| Formula | Symmetry | Case | Method | Remark | Result |
|---|---|---|---|---|---|
| Ru(0001), with a full layer of H in fcc hollows | - | surface Ru atom (bonded to 2 H and 9 Ru, and to Hf of the adsorbate; level with the adsorbate-free surface's top heavy atom; one of 2 alike) beside intact adsorbed Hf(NMe2)4, coverage 0.99 per nm² | r²SCAN ΔSCF on r²SCAN+rVV10 geometries | its lab check passed, but had no case like this; partly dissociated, with a bond stretched by over 18%; a bond of the surface opens | core-level Ru 3d5/2 binding energy (from the Fermi level, calibrated to one measured line) 279.69 eV; core-level Ru 3d5/2 binding-energy shift (relative to the substrate's own line) -0.30 eV; initial-state part of the Ru 3d5/2 shift (relative to the substrate's own line) -0.29 eV; final-state (screening) part of the Ru 3d5/2 shift (relative to the substrate's own line) -0.01 eV |
| gas-phase reaction Ru(EtCp)2 + Si(OH)(NH2)3 → Ru(OSi(NH2)3)(EtCp) + EtCpH | - | second reactant: a molecular model of a silanol on nitride; surface modeled: silicon nitride; EtCpH: 1-ethylcyclopentadiene | PW6B95-D3(BJ)//ωB97X-D3(BJ) | not checked against measurements; the new group bends back onto the metal, which a surface may not allow | reaction enthalpy at 298 K 201.7 kJ/mol |
| wurtzite GaN doped with Zn on 18.8% of cation sites and charge-compensated by vacancies on 6.25% of the N sites | - | zero pressure, one Ga$_{39}$Zn$_9$N$_{45}$ SQS | PBEsol | the same calculation in HSE06 missed its lab check | theoretical band gap (counting any defect levels) 0.55 eV |
| cubic copper (Cu) | Fm$\bar{3}$m | helium hopping between interstitial positions | r²SCAN | not checked against measurements | migration barrier for diffusion in three dimensions (without zero-point energy) 0.08 eV; migration barrier for diffusion in three dimensions (with zero-point energy) 0.06 eV |